Simulation summary

## HfZrO$_{4}$ (HZO) (space group #7), (Si$_{\mathrm{Hf}}$ + W$_{\mathrm{Hf}}$) complex, polar orthorhombic phase, Hf and Zr in alternate (001) planes, charge 0, spin 1, about C1 symmetry, nucleus: W with 7 O at 1.97 to 2.37 Å, part of the defect and with the most spin
PBEsol on HSE06 geometries results
remark: transition-metal guests' couplings missed their lab check; the orbital term is left out, and may be large; the isotropic part lacks core polarization
axial ¹⁸³W hyperfine coupling b (A∥ = a + 2b): 9.79 MHz

## monoclinic hafnium oxide (space group #14), (Al$_{\mathrm{Hf}}$ + W$_{\mathrm{Hf}}$) complex, charge -2, spin 3/2, about C1 symmetry, nucleus: W with 6 O at 2.02 to 2.23 Å, part of the defect and with the most spin
DD-PBE0 on HSE06 geometries results
remark: transition-metal guests' couplings missed their lab check; the orbital term is left out, and may be large; the isotropic part lacks core polarization
axial ¹⁸³W hyperfine coupling b (A∥ = a + 2b): 1.80 MHz